DFT results

When CoCu (Pmmn) is calculated with PBEsol, the net magnetization is 0.74 Bohr magnetons per atom.

We ran r2SCAN on LaFe3Sn2 (P6/mmm) (+1.6% biaxial strain in the (0001) plane) and found that its net magnetization is 1.17 Bohr magnetons per atom.

When CoNi (P4/mmm) is calculated with WC, the net magnetization is 1.11 Bohr magnetons per atom. In the lab, Co0.5Ni0.5 (alloy, fcc, Fm-3m) shows a saturation moment per atom of 1.173 μB (298 K).

When ordered NiCl1.5Br0.5 (C2/m) ((001) plane strained biaxially by +2%) is calculated with rev-vdW-DF2, the net magnetization is 0.67 Bohr magnetons per atom.

When VRu2NbO8 (Pm) is calculated with PBEsol, the net magnetization is 0.10 Bohr magnetons per atom.

We ran SCAN on CoNiCu2 (P4mm) and found that its net magnetization is 0.58 Bohr magnetons per atom.

We ran r2SCAN on BaBi2Mn2O8 (R-3) and found that its net magnetization is 0.00 Bohr magnetons per atom.

When ordered MnS0.5Se0.5 (R-3m) ((0001) plane strained biaxially by +4.5%) is calculated with r2SCAN, the net magnetization is 0.00 Bohr magnetons per atom.

When MgMnS2 (P-4m2) is calculated with PBE, the net magnetization is 0.00 Bohr magnetons per atom.

When Heusler Co2MnGa (Fm-3m) is calculated with PBEsol, the net magnetization is 1.02 Bohr magnetons per atom. Measurements on Co2MnGa (Fm-3m) find a saturation moment per atom of 1 μB (cubic Heusler).

We ran PBE+U on Cs2Sb2Co2O7 (C2/m) and found that its net magnetization is 0.00 Bohr magnetons per atom.

When RuCu3 (Fm-3m) is calculated with HSE06, the net magnetization is 0.51 Bohr magnetons per atom.

When calcite-type iron carbonate (FM spin arrangement) is calculated with PBEsol, the net magnetization is 0.80 Bohr magnetons per atom.

We ran PBEsol on Cu2CoSnS4 (copper cobalt tin sulfide) (Fmm2) ((001) plane strained biaxially by +1%) and found that its net magnetization is 0.00 Bohr magnetons per atom.

When CoAg2Cu (Pmm2) (-3% biaxial strain in the (001) plane) is calculated with PBEsol, the net magnetization is 0.39 Bohr magnetons per atom.

We ran WC on GdPt3 (Pm-3m) (with the lattice vectors of GdIr3) and found that its net magnetization is 1.76 Bohr magnetons per atom.

When CoAl2 (P-3m1) is calculated with PBE, the net magnetization is 0.15 Bohr magnetons per atom.

When Fe2Co2PdPtMnNi (R3m) is calculated with r2SCAN, the net magnetization is 1.87 Bohr magnetons per atom.

We ran r2SCAN on MnFe2Pt2Co7 (Pmm2) and found that its net magnetization is 1.93 Bohr magnetons per atom.

When L10 NiPt (P4/mmm) (spins ferromagnetic) is calculated with PBE, the net magnetization is 0.55 Bohr magnetons per atom. Experimentally, NiPt (disordered, Fm-3m) has a saturation moment per atom of 0.25 μB (disordered, vibrating sample magnetometer).

When Gd2Au2GaP (P-6m2) (at 8 GPa) is calculated with PBEsol, the net magnetization is 2.37 Bohr magnetons per atom.

We ran PBE on mawbyite (H2PbFe2As2O10) ((100) plane strained biaxially by -2%) and found that its net magnetization is 0.53 Bohr magnetons per atom.

When Co3PdCu2 (P3m1) is calculated with PBE, the net magnetization is 0.89 Bohr magnetons per atom.

When BaSrMnWO6 (F-43m) (at a pressure of 4 GPa) is calculated with r2SCAN (remark: doubtful: the k-mesh, or the interpolation on it, may be too coarse), the net magnetization is 0.42 Bohr magnetons per atom.

We ran PW91 on NaMnF4 (Cmmm) and found that its net magnetization is 0.67 Bohr magnetons per atom.

We ran PBEsol on KFe2BiAs (I4mm) ((100) plane strained biaxially by +2.25%) and found that its net magnetization is 0.74 Bohr magnetons per atom.

When MnCoPdFe (P4mm) is calculated with PBE, the net magnetization is 2.09 Bohr magnetons per atom.

When K2AgCoF6 (Fm-3m) is calculated with PBE, the net magnetization is 0.30 Bohr magnetons per atom.

When CrNbO4 (chromium niobate) (I-4m2) ((110) plane strained biaxially by -0.5%) is calculated with r2SCAN, the net magnetization is 0.50 Bohr magnetons per atom.

We ran PBE on Cu5Co3 (P-6m2) (at a pressure of 4 GPa) and found that its net magnetization is 0.61 Bohr magnetons per atom.

We ran r2SCAN on Hf2MnCo (I4/mmm) and found that its net magnetization is 0.10 Bohr magnetons per atom.

When Sr2ScReO6 (Fm-3m) (biaxially strained by +2.25% in the (001) plane, cell otherwise fixed) is calculated with r2SCAN (remark: doubtful), the net magnetization is 0.20 Bohr magnetons per atom.